DFT results

interstitial H in amorphous InGaZnO4 (cooled at 270 K/ps), 168-atom sample no. 6, Fermi level at the conduction band minimum, against ½H2 | r²SCAN (remark: a learned potential made the glass; not checked against measurements; includes a lasting rearrangement of the glass) | formation energy at the energetically preferred site for a hydroxyl beside a pair of trapped electrons, net charge -1 -0.11 eV